Calculations on Y$_{3}$Te$_{2}$Se (I4/mmm, #139) with PBEsol yield a cell volume per atom of 26.5 Å^3/atom.
Calculations on HfZrSi$_{4}$C$_{6}$ (Cm, #8) with MACE-MPA-0 (machine-learned potential) yield a cell volume per atom of 12.0 Å^3/atom.
Calculations on Ra$_{2}$AuO$_{3}$ (Immm, #71) with r2SCAN yield a cell volume per atom of 19.9 Å^3/atom.
Calculations on KGeVCl$_{6}$ (P312, #149) with HSE06 yield a cell volume per atom of 29.1 Å^3/atom.